amorphous In₂O₃ (a-In₂O₃), O atom (bonded to 4 In at 2.07 to 2.49 Å), no defects, quench #5 by HSE06 on r2SCAN geometries (remark: such values missed their lab check; a learned potential made the glass) → ¹⁷O NMR quadrupolar coupling parameter C_Q -1.40 MHz
a-GaZnO (Ga:Zn = 1:1), O atom (bonded to 1 Ga and 3 Zn; 3.74 Å from the defect) at interstitial H (charge +1; as a hydroxyl; nearest metals Ga at 2.3 Å, Zn at 2.4 Å, Zn at 2.5 Å, Ga at 2.7 Å and Ga at 2.8 Å) by LAK on r2SCAN geometries (remark: such values missed their lab check; a learned potential made the glass) → ¹⁷O NMR quadrupolar coupling parameter C_Q 1.09 MHz
amorphous In-Ga-Zn-O (In:Ga:Zn = 1:2:1), O atom (bonded to 3 Ga; 3.77 Å from the defect) at an O vacancy with two H 2.2 and 4.7 Å away (charge +2; as one H on metal and a hydroxyl; the missing O was bonded to 2 In, 1 Ga and 1 Zn; the metals nearest to the vacant site are Zn at 2.0 Å, Ga at 2.1 Å, In at 2.5 Å, In at 2.9 Å and Ga at 3.2 Å) by HSE06 on r2SCAN geometries (remark: such values missed their lab check; a learned potential made the glass) → ¹⁷O NMR quadrupolar coupling parameter C_Q 5.25 MHz
a-GaZnO (Ga:Zn = 2:1), O atom (bonded to 1 Ga and 2 Zn; 2.73 Å from the defect) at an O vacancy holding one H (charge -1; as H on metal; the missing O was bonded to 2 Ga and 1 Zn; nearest metals Ga at 1.8 Å, Ga at 1.9 Å, Ga at 3.1 Å, Ga at 3.1 Å and Zn at 3.3 Å) by HSE06 on r2SCAN geometries (remark: such values missed their lab check; a learned potential made the glass; metals trap two of the electrons; the sign means little, as η is near 1) → ¹⁷O NMR quadrupolar coupling parameter C_Q -4.79 MHz